Computed values

Calculations on the (111) face of Li-Sc-Nb-Al compound LiScNbAl [F-43m, cubic] with r2SCAN meta-GGA yield a surface energy γ of 1.49 J/m2. Calculations on BaNbF7 [Pa-3] with r2SCAN meta-GGA yield a formation enthalpy of -3.75 eV atom⁻¹. Calculations on Li2AgSc3S6 [P31m] with derived from HSE06, and from the study of doping limits (r2SCAN, against HSE06's band edges) yield an energy difference between the n-type and p-type doping limits of 1.01 eV. With r2SCAN+U, we obtain for the iron oxide FeO [Immm, orthorhombic] an overpotential for water oxidation to O₂ of 0.93 V, a reaction Gibbs energy ΔG of the OH-to-O step of 2.16 eV, a Gibbs free energy of OH adsorption of 0.58 eV and an abs(ΔG_O* − ΔG_OH* − 1.6 eV) of 0.56 eV.